- MgTiNiIr intermetallic in F-43m: DFT-r2SCAN mean Bader basin volume (Mg) 4.8 Å³, mean Bader basin volume (Ti) 9.4 Å³, mean Bader basin volume (Ni) 15.9 Å³, mean Bader basin volume (Ir) 26.1 Å³
- Sc3Rh2IrSn3 in P-62m, 119Sn Mössbauer spectrum: DFT-r2SCAN isomer shift against CaSnO3 or SnO2 (Sn) 1.60 mm/s, quadrupole splitting (Sn) -1.09 mm/s, field gradient Vzz (Sn) 12.7 ×10²¹ V/m², field gradient's asymmetry (Sn) 0.45
- MnAu2Zn8 in Immm: DFT-r2SCAN sizes of spin moments (with spin-orbit coupling, Mn) 3.61 μB, net spin moment (with spin-orbit coupling) 3.43 μB per formula unit
- strontium nickel ruthenium oxide Sr2NiRuO6 in I4/m: r2SCAN+U absorption of a small sphere in water (400 to 700 nm) 19 μm²/μm³, absorption of a small sphere in water (700 to 1350 nm) 2.0 μm²/μm³